First-principles data

r²SCAN+rVV10 run on F3InSn in Cmc2_1 finished: m*_DOS,h = 5.6 m_e, effective density of states at the valence band edge at room temperature = 3.3e+20 cm^-3, energy spacing of the two uppermost valence bands = 0.00 eV
r²SCAN+rVV10 run on (NH4)2Zn2P6O18·8H2O in P-1 finished: m*_DOS,h = 6.8 m_e, effective density of states at the valence band edge at room temperature = 4.4e+20 cm^-3, energy spacing of the two uppermost valence bands = 0.06 eV